Calculated properties

compound, case, method, remark, lower limit of log10 of the uptake rate on W(110) over that on HfO2 (150 °C), upper limit of log10 of the uptake rate on W(110) over that on HfO2 (150 °C)
bare W(110) versus amorphous HfO2 with 6.7 OH per nm², "initial uptake of tetrakis(dimethylamido)hafnium after the inhibitor trimethoxy(propyl)silane (100 Pa; a layer with a one-molecule gap in each cell wherever it stays), precursor at 10 Pa", transition-state theory on r2SCAN+rVV10 (no better than guessing on published processes), "this method missed its lab check on sticking probabilities; first steps on ideal surfaces, not a film's selectivity; one patch of a glass that a learned potential made; the limits are for a further step that takes 1 s or no time; this approach missed its lab check on selectivity", 4.1, 11.6